formula  case  theory  remark  ΔH(298 K) relative to separated reactants [kJ/mol]
reactant complex of the gas-phase oxidative addition WCp2 + Cl2 → WCp2Cl2  2S+1 = 3  PW6B95-D3(BJ)//ωB97X-D3(BJ)  not checked against measurements; strong spin-orbit coupling is left out  -10.3
reactant complex of the gas-phase protolysis ZnCl2 + (CH3)3CNH2 → Zn((CH3)3CNH)Cl + HCl  multiplicity = 1  PW6B95-D3(BJ)//ωB97X-D3(BJ)  not checked against measurements  -106.3
the reactant complex of the gas-phase ligand exchange Pt(CH2CHCH2)2 + Ga(CH3)3 → Pt(CH2CHCH2)(CH3) + Ga(CH2CHCH2)(CH3)2  singlet  r2SCAN-D4//ωB97X-D3(BJ)  not checked against measurements  -42.3
reactant-side complex (gas-phase protolysis, WBr2F3 + HF → WBrF4 + HBr)  multiplicity = 2  PBE0-D3(BJ)//ωB97X-D3(BJ)  not checked against measurements; strong spin-orbit coupling is left out  -40.4
the reactant complex of the gas-phase oxygen transfer Ir(hfac)(CO) + N2O → IrO(hfac)(CO) + N2  singlet; hfac: hexafluoroacetylacetonate  ωB97M-V//ωB97X-D3(BJ)  not checked against measurements; strong spin-orbit coupling is left out  -133.3
reactant-side complex (gas-phase protolysis, Ta(OH)F4 + H2O → Ta(OH)2F3 + HF)  multiplicity = 1  PBE0-D3(BJ)//ωB97X-D3(BJ)  not checked against measurements  -78.4
the product complex of the gas-phase ligand exchange MoO2F2 + BCl3 → MoO2ClF + BCl2F  singlet  PW6B95-D3(BJ)//ωB97X-D3(BJ)  not checked against measurements  -70.4
reactant complex of the gas-phase abstraction Ir(Me-amd)(CO)2 + CH3 → Ir(CH3NC(CH2)NCH3)(CO)2 + CH4  doublet; Me-amd: N,N'-dimethylacetamidinate  PBE0-D3(BJ)//ωB97X-D3(BJ)  not checked against measurements  -7.2
product complex of the gas-phase ligand exchange Mo((CH3)3CN)2(N(CH3)2)2 + AlH3 → MoH((CH3)3CN)2(N(CH3)2) + AlH2(N(CH3)2)  multiplicity = 1  r2SCAN-D4//ωB97X-D3(BJ)  not checked against measurements  -202.3
product complex of the gas-phase protolysis PtF6 + (CH3)2NNH2 → Pt(CH3N(CH3)NH)F5 + HF  2S+1 = 3  PW6B95-D3(BJ)//ωB97X-D3(BJ)  not checked against measurements; strong spin-orbit coupling is left out  -393.0
the reactant complex of the gas-phase protolysis WO(OH)Cl3 + H2O → WO(OH)2Cl2 + HCl  singlet  r2SCAN-D4//ωB97X-D3(BJ)  not checked against measurements  -66.2
reactant complex of the gas-phase abstraction Co(Me-amd)2 + OH → Co(CH3NC(CH2)NCH3)(Me-amd) + H2O  quintet; Me-amd: N,N'-dimethylacetamidinate  PBE0-D3(BJ)//ωB97X-D3(BJ)  not checked against measurements  -172.8
the product complex of the gas-phase ligand exchange WH3(O)Cl + SiH4 → WH4(O) + SiH3Cl  singlet  PBE0-D3(BJ)//ωB97X-D3(BJ) (ωB97X-V for some structures)  not checked against measurements  0.8
the product complex of the gas-phase protolysis HfH(CH3O)3 + H2 → HfH2(CH3O)2 + CH3OH  singlet  PBE0-D3(BJ)//ωB97X-D3(BJ)  not checked against measurements  106.1
reactant complex of the gas-phase abstraction Rh(C2H4)2(acac) + O → Rh(CH3C(O)CHC(CH2)O)(C2H4)2 + OH  triplet; acac: acetylacetonate  PBE0-D3(BJ)//ωB97X-D3(BJ)  not checked against measurements  -105.1
reactant complex of the gas-phase reaction Si(CH3)3(NHSi(CH3)3) + Si(NH2)(OSiH3)3 → Si(CH3)3(NH2) + Si(CH3)3(NHSi(OSiH3)3)  singlet; second reactant: a molecular model of an amino group on oxide; surface modeled: silicon oxynitride  PW6B95-D3(BJ)//ωB97X-D3(BJ)  not checked against measurements  -34.2
post-reactive complex for Ti(CH3)2I2 + Al(CH3)3 → Ti(CH3)3I + Al(CH3)2I (ligand exchange, gas phase)  multiplicity = 1  PBE0-D3(BJ)//ωB97X-D3(BJ)  not checked against measurements  -47.2
the reactant complex of the gas-phase protolysis SiH3N(CH3)2 + CH3C(O)OH → SiH3OC(CH3)(O) + HN(CH3)2  singlet  PBE0-D3(BJ)//ωB97X-D3(BJ)  not checked against measurements  -39.2
the reactant complex of the gas-phase ligand exchange Sc(acac)3 + AlH3 → ScH(acac)2 + AlH2(acac)  singlet; acac: acetylacetonate  PW6B95-D3(BJ)//ωB97X-D3(BJ)  not checked against measurements  -108.3
product complex of the gas-phase ligand exchange Ni(tmeda)Cl2 + Al(CH3)3 → Ni(tmeda)(CH3)Cl + Al(CH3)2Cl  triplet; tmeda: tetramethylethylenediamine  r2SCAN-D4//ωB97X-D3(BJ) (ωB97X-V for some structures)  not checked against measurements  -106.9
product complex of the gas-phase ligand exchange PtH(CH3)2Cp + AlH3 → PtH2(CH3)Cp + AlH2(CH3)  multiplicity = 1  ωB97M-V//ωB97X-D3(BJ)  not checked against measurements  -114.1
reactant complex of the gas-phase protolysis Nb((CH3)3CN)(N(CH3)2)3 + CH3OH → Nb((CH3)3CN)(N(CH3)2)2(CH3O) + HN(CH3)2  multiplicity = 1  PBE0-D3(BJ)//ωB97X-D3(BJ)  not checked against measurements  -30.4
post-reactive complex in the gas-phase reaction of Ta(CH3O)3(OH)2 with H2O to give Ta(CH3O)2(OH)3 and CH3OH  multiplicity = 1  PW6B95-D3(BJ)//ωB97X-D3(BJ)  not checked against measurements  -36.7
product complex of the gas-phase ligand exchange TiHCpCl2 + AlH3 → TiH2CpCl + AlH2Cl  multiplicity = 1  PBE0-D3(BJ)//ωB97X-D3(BJ)  not checked against measurements  -150.2